DFT results

With DFT-r2SCAN, we obtain for tetragonal Mg<sub>4</sub>Pt<sub>4</sub>Rh<sub>4</sub>Sc<sub>3</sub>Ti in P-42m (remark: doubtful: the cell and its end members may not have kept one structure) an energy of mixing from MgScRhPt and MgTiRhPt in the P-42m structure of -3.104 meV/atom.